At the HSE06@PBE level, GaAlN2 (P3m1) (+2% biaxial strain in the (11-20) plane) shows a theoretical smallest valence-to-conduction band gap at the same k-point of 3.799 eV.